At the AFQMC on the volume (with the RPA's size correction) level, CaSeO3 [P21/c] shows an auxiliary-field QMC bulk modulus B of 63 GPa, a V0 (AFQMC) of 14.01 Å³/atom and a relative AFQMC correction to the equilibrium volume of -1.1 %.
According to r2SCAN meta-GGA, LiIr2O6 [P42/mnm] has a G-modulus of 77 GPa and a Young's modulus (Y) of 204 GPa.
According to DFT (PBEsol), Mn2FeAl3 [P4/mmm] has a magnetization M of 0.0 Bohr magnetons per atom.
At the r2SCAN meta-GGA level, Sr2YOsO6 [P21/c] shows an incompressibility of 153 GPa.
According to diffusion Monte Carlo on cohesion (with LDA's fixed nodes, against r2SCAN+rVV10), NaBaPS4 [P21/m] has a ΔE_coh (DMC − DFT) of -0.19 eV/atom.
At the r2SCAN+rVV10 level, BiGaS3 [P21/m] shows a formation energy per atom of -0.6 eV/atom.
According to AFQMC on cohesion (against r2SCAN+rVV10), BiCl3 [R3m] has a change in cohesive energy on going from DFT to auxiliary-field QMC of -0.05 eV/atom.
At the the RPA on the volume (on r2SCAN's orbitals) level, ordered MoSe0.5S1.5 [P3m1] shows a RPA equilibrium volume of 18.48 Å³/atom.
At the HSE06 hybrid DFT level, BiAl(BO3)2 [C2] shows a computed lowest direct bandgap of 6.03 eV.
According to r2SCAN meta-GGA, Zr4Fe4Ge7 [I4/mmm] has a mass per unit volume of 7.73 g/cc, a formation energy ΔEcp relative to the most competing phases of 0 meV atom⁻¹, an E_coh of 5.08 eV/atom and a DOS(EF) of 0.45 per eV per atom.
At the r2SCAN meta-GGA level, NiSi2 [Fm-3m] shows a computed energy gap of 0.0 eV.
At the r2SCAN+U+rVV10 level, LiV(PO4)F [P-1] shows an average volume per atom of 11 Å³/atom.